{"compound": "low-density a-InGaZnO4 (ρ = 5.53 g/cm³)", "system": "O atom (bonded to 1 In, 1 Ga and 1 Zn; 3.05 Å from the defect) at interstitial H (charge -1; as H on metal; nearest metals In at 1.9 Å, In at 2.3 Å, Ga at 3.2 Å, In at 3.2 Å and In at 3.3 Å)", "method": "HSE06 on r²SCAN geometries", "remark": "such values missed their lab check; a learned potential made the glass; usually not the lowest form at this charge", "¹⁷O quadrupole coupling constant (C_Q) [MHz]": 5.42}
{"compound": "In-Ga-O in the amorphous phase (In:Ga at. ratio 1:1)", "system": "O atom (bonded to 2 In and 2 Ga at 1.88 to 2.23 Å), undefected host, quenched structure no. 2", "method": "HSE06 on r²SCAN geometries", "remark": "such values missed their lab check; a learned potential made the glass", "¹⁷O quadrupole coupling constant (C_Q) [MHz]": -1.89}
{"compound": "In-Ga-O in the amorphous phase (In:Ga at. ratio 2:1)", "system": "O atom (bonded to 2 In and 1 Ga; 2.56 Å from the defect) at an O vacancy holding one H (charge +1; as H on metal; the missing O was bonded to 1 In and 2 Ga; nearest metals Ga at 2.1 Å, Ga at 2.5 Å, In at 3.1 Å, Ga at 3.2 Å and Ga at 3.6 Å)", "method": "LAK on r²SCAN geometries", "remark": "such values missed their lab check; a learned potential made the glass", "¹⁷O quadrupole coupling constant (C_Q) [MHz]": 4.53}
{"compound": "amorphous multicomponent oxide with In, Ga and Zn cations in a mole ratio of 3:1:2", "system": "O atom (bonded to 1 In and 2 Zn at 1.93 to 2.05 Å), undefected host, quenched structure no. 6", "method": "DFT (r2SCAN)", "remark": "such values missed their lab check; a learned potential made the glass", "¹⁷O quadrupole coupling constant (C_Q) [MHz]": 2.96, "quadrupolar asymmetry parameter ηQ": 0.57}
{"compound": "amorphous multicomponent oxide with In, Ga and Zn cations in a mole ratio of 2:1:1", "system": "O atom (bonded to 1 In and 2 Ga; 2.69 Å from the defect) at an O vacancy holding two H (charge +2; as one H on metal and a hydroxyl; the missing O was bonded to 3 In; nearest metals In at 1.9 Å, In at 2.1 Å, In at 2.3 Å, In at 3.1 Å and Ga at 3.3 Å)", "method": "DFT (r2SCAN)", "remark": "such values missed their lab check; a learned potential made the glass", "¹⁷O quadrupole coupling constant (C_Q) [MHz]": 3.48, "quadrupolar asymmetry parameter ηQ": 0.27}
{"compound": "amorphous In-Zn oxide (In:Zn = 1:1)", "system": "O atom (neighbours Zn at 1.97 Å (which has 4 O), Zn at 2.04 Å (4 O), In at 2.09 Å (5 O), In at 2.18 Å (6 O); 2.69 Å from the defect) at an O vacancy holding one H (charge +1; as H on metal; the missing O was bonded to 2 In and 1 Zn; nearest metals In at 2.0 Å, Zn at 2.1 Å, In at 2.2 Å, In at 3.1 Å and Zn at 3.7 Å)", "method": "HSE06 on r²SCAN geometries", "remark": "such values missed their lab check; a learned potential made the glass", "¹⁷O quadrupole coupling constant (C_Q) [MHz]": 3.95, "quadrupolar asymmetry parameter ηQ": 0.30}
{"compound": "amorphous multicomponent oxide with In, Ga and Zn cations in a mole ratio of 2:2:1", "system": "O atom (bonded to 1 In and 2 Ga at 1.81 to 2.12 Å), undefected host, quenched structure no. 2", "method": "HSE06 on r²SCAN geometries", "remark": "such values missed their lab check; a learned potential made the glass", "¹⁷O quadrupole coupling constant (C_Q) [MHz]": -4.39}
{"compound": "In-Ga-O in the amorphous phase (In:Ga at. ratio 3:1)", "system": "O atom (bonded to 3 In and 1 Ga; 3.70 Å from the defect) at interstitial H (charge -1; as H on metal; nearest metals In at 1.8 Å, In at 1.9 Å, Ga at 2.8 Å, Ga at 3.2 Å and In at 3.5 Å)", "method": "DFT (r2SCAN)", "remark": "such values missed their lab check; a learned potential made the glass; usually not the lowest form at this charge", "¹⁷O quadrupole coupling constant (C_Q) [MHz]": 2.90, "quadrupolar asymmetry parameter ηQ": 0.56}
{"compound": "amorphous In-Zn oxide (In:Zn = 1:2)", "system": "O atom (bonded to 2 In and 1 Zn; 2.93 Å from the defect) at an O vacancy (charge +2; the missing O was bonded to 3 In and 1 Zn; nearest metals In at 2.3 Å, Zn at 2.5 Å, In at 2.7 Å, In at 3.2 Å and In at 3.3 Å)", "method": "LAK on r²SCAN geometries", "remark": "such values missed their lab check; a learned potential made the glass", "¹⁷O quadrupole coupling constant (C_Q) [MHz]": -3.21}
{"compound": "In-Zn-O in the amorphous phase (In:Zn at. ratio 5:1)", "system": "O atom (bonded to 3 In and 1 Zn; 3.64 Å from the defect) at an O vacancy (charge 0; the missing O was bonded to 4 In; nearest metals In at 2.0 Å, In at 2.1 Å, In at 2.3 Å, In at 2.4 Å and In at 3.5 Å)", "method": "DFT (r2SCAN)", "remark": "such values missed their lab check; a learned potential made the glass; it may ionize in a larger cell", "¹⁷O quadrupole coupling constant (C_Q) [MHz]": -2.34, "quadrupolar asymmetry parameter ηQ": 0.12}
{"compound": "amorphous In-Ga-Zn oxide (In:Ga:Zn = 4:2:3)", "system": "O atom (bonded to 2 In and 1 Zn; to 3 In and 1 Zn without the defect; 3.25 Å from the defect) at interstitial H (charge -1; as H on metal; nearest metals In at 1.8 Å, Zn at 1.8 Å, Ga at 2.8 Å, In at 2.9 Å and Zn at 3.0 Å)", "method": "DFT (r2SCAN)", "remark": "such values missed their lab check; a learned potential made the glass; usually not the lowest form at this charge", "¹⁷O quadrupole coupling constant (C_Q) [MHz]": 2.33, "quadrupolar asymmetry parameter ηQ": 0.83}
{"compound": "amorphous multicomponent oxide with In, Ga and Zn cations in a mole ratio of 1:2:1", "system": "O atom (bonded to 3 Ga; to 2 Ga and 1 Zn without the defect; 2.80 Å from the defect) at interstitial H (charge -1; as H on metal; nearest metals Zn at 1.5 Å, Ga at 2.1 Å, In at 3.3 Å, Zn at 3.4 Å and Ga at 3.5 Å)", "method": "LAK on r²SCAN geometries", "remark": "such values missed their lab check; a learned potential made the glass; usually not the lowest form at this charge; includes a lasting rearrangement of the glass", "¹⁷O quadrupole coupling constant (C_Q) [MHz]": 4.82}
{"compound": "amorphous multicomponent oxide with In, Ga and Zn cations in a mole ratio of 10:1:1", "system": "O atom (bonded to 4 In at 2.14 to 2.24 Å), undefected host, quenched structure no. 2", "method": "DFT (r2SCAN)", "remark": "such values missed their lab check; a learned potential made the glass", "¹⁷O quadrupole coupling constant (C_Q) [MHz]": -2.54, "quadrupolar asymmetry parameter ηQ": 0.47}
{"compound": "amorphous Ga-Zn oxide (Ga:Zn = 1:5)", "system": "O atom (bonded to 1 Ga and 3 Zn; to 1 Ga and 2 Zn without the defect; 3.54 Å from the defect) at interstitial H (charge -1; as a hydroxyl; nearest metals Ga at 2.4 Å, Zn at 2.5 Å, Zn at 2.5 Å, Zn at 2.6 Å and Zn at 3.0 Å)", "method": "DFT (r2SCAN)", "remark": "such values missed their lab check; a learned potential made the glass; it may ionize in a larger cell; metals trap two of the electrons, and in HSE06 such forms are almost never as stable as charge +1; includes a lasting rearrangement of the glass", "¹⁷O quadrupole coupling constant (C_Q) [MHz]": 1.77, "quadrupolar asymmetry parameter ηQ": 0.50}
{"compound": "In-Zn-O in the amorphous phase (In:Zn at. ratio 2:1)", "system": "O atom (bonded to 4 In; 3.08 Å from the defect) at an O vacancy holding two H (charge 0; as two H on metals; the missing O was bonded to 4 In; nearest metals In at 2.1 Å, In at 2.2 Å, In at 2.7 Å, In at 3.0 Å and In at 3.5 Å)", "method": "HSE06 on r²SCAN geometries", "remark": "such values missed their lab check; a learned potential made the glass; the structure isn't a minimum in HSE06", "¹⁷O quadrupole coupling constant (C_Q) [MHz]": -2.28}
{"compound": "amorphous multicomponent oxide with In, Ga and Zn cations in a mole ratio of 3:1:1", "system": "O atom (bonded to 2 In, 1 Ga and 1 Zn; 2.53 Å from the defect) at an O vacancy holding two H (charge +2; as one H on metal and a hydroxyl; the missing O was bonded to 1 In and 3 Zn; nearest metals In at 2.0 Å, Zn at 2.1 Å, Zn at 2.3 Å, Zn at 2.8 Å and Zn at 3.1 Å)", "method": "HSE06 on r²SCAN geometries", "remark": "such values missed their lab check; a learned potential made the glass", "¹⁷O quadrupole coupling constant (C_Q) [MHz]": 2.83}